Calculated properties

Formula, Symmetry, Theory, Result
RaN, #12, r2SCAN+rVV10, smallest nitrogen–nitrogen separation d_min 1.23 angstrom; closest Ra–N contact distance 2.72 angstrom
BeAsBr, #63, r2SCAN+rVV10, closest Be–Br contact distance 2.23 angstrom; closest Be–As contact distance 2.25 angstrom